{"formula": "substrate-free Hf₀.₅Zr₀.₅O₂ film with a thickness of 8 cation layers, cut parallel to the (101) plane of the polar Pca21 crystal", "case": "polar axis c, Hf and Zr in alternate planes, with 1 × (O replaced by N on the positive face and H⁺ added on the negative face) per 37 Å² cell", "xc": "r²SCAN+rVV10", "remark": "not checked against measurements", "interlayer relaxation between cation layers 1 and 2 relative to the bulk (numbered from the positive polar surface) [%]": -8.1, "interlayer relaxation between cation layers 2 and 3 relative to the bulk (numbered from the positive polar surface) [%]": 2.1, "interlayer relaxation between cation layers 3 and 4 relative to the bulk (numbered from the positive polar surface) [%]": 0.3, "interlayer relaxation between cation layers 4 and 5 relative to the bulk (numbered from the positive polar surface) [%]": 0.0, "interlayer relaxation between cation layers 5 and 6 relative to the bulk (numbered from the positive polar surface) [%]": -1.5, "interlayer relaxation between cation layers 6 and 7 relative to the bulk (numbered from the positive polar surface) [%]": 4.8}
{"formula": "substrate-free ZrO₂ film with a thickness of 5 cation layers, cut parallel to the (111) plane of the polar Pca21 crystal", "case": "polar axis c, with 4 H2O taken up on each face per 46 Å² cell", "xc": "r²SCAN+rVV10", "remark": "not checked against measurements", "interlayer relaxation between cation layers 1 and 2 relative to the bulk (numbered from the positive polar surface) [%]": 1.0, "interlayer relaxation between cation layers 2 and 3 relative to the bulk (numbered from the positive polar surface) [%]": 0.7, "interlayer relaxation between cation layers 3 and 4 relative to the bulk (numbered from the positive polar surface) [%]": 0.7, "interlayer relaxation between cation layers 4 and 5 relative to the bulk (numbered from the positive polar surface) [%]": 0.2}
{"formula": "m-HfO₂ (100) slab in vacuum (P21/c, 6 cation layers)", "case": "with 1 × (O replaced by NH) on each face per 27 Å² cell", "xc": "r²SCAN+rVV10", "remark": "not checked against measurements", "deviation of the cation interplanar spacing d_1,2 from its bulk value (planes indexed from the surface, averaged over the two film surfaces) [%]": -5.4, "deviation of the cation interplanar spacing d_2,3 from its bulk value (planes indexed from the surface, averaged over the two film surfaces) [%]": -0.4, "deviation of the cation interplanar spacing d_3,4 from its bulk value (planes indexed from the surface, averaged over the two film surfaces) [%]": -0.2}
{"formula": "unsupported 6-cation-layer slab model of the rutile (P42/mnm) TiO₂ (101) surface", "case": "in-plane lattice relaxed, with areas as cut, bare", "xc": "r²SCAN+rVV10", "remark": "this method missed its lab check", "deviation of the cation interplanar spacing d_1,2 from its bulk value (planes indexed from the surface, averaged over the two film surfaces) [%]": -5.3, "deviation of the cation interplanar spacing d_2,3 from its bulk value (planes indexed from the surface, averaged over the two film surfaces) [%]": 3.4, "deviation of the cation interplanar spacing d_3,4 from its bulk value (planes indexed from the surface, averaged over the two film surfaces) [%]": -2.4}
{"formula": "unsupported w-ZnO(0001) film (P6_3mc, 4 cation layers)", "case": "2×2 cell, with 2 × (OH⁻ added on the positive face and H⁺ added on the negative face) per 36 Å² cell", "xc": "r²SCAN+rVV10", "remark": "not checked against measurements", "interlayer relaxation between cation layers 1 and 2 relative to the bulk (numbered from the positive polar surface) [%]": 0.9, "interlayer relaxation between cation layers 2 and 3 relative to the bulk (numbered from the positive polar surface) [%]": 0.0, "interlayer relaxation between cation layers 3 and 4 relative to the bulk (numbered from the positive polar surface) [%]": 0.5}
{"formula": "unsupported w-GaN(0001) film (P6_3mc, 7 cation layers)", "case": "bare", "xc": "r²SCAN+rVV10", "remark": "this method missed its lab check", "interlayer relaxation between cation layers 1 and 2 relative to the bulk (numbered from the positive polar surface) [%]": 1.4, "interlayer relaxation between cation layers 2 and 3 relative to the bulk (numbered from the positive polar surface) [%]": -0.4, "interlayer relaxation between cation layers 3 and 4 relative to the bulk (numbered from the positive polar surface) [%]": -0.7, "interlayer relaxation between cation layers 4 and 5 relative to the bulk (numbered from the positive polar surface) [%]": -0.7, "interlayer relaxation between cation layers 5 and 6 relative to the bulk (numbered from the positive polar surface) [%]": -0.4, "interlayer relaxation between cation layers 6 and 7 relative to the bulk (numbered from the positive polar surface) [%]": 0.5}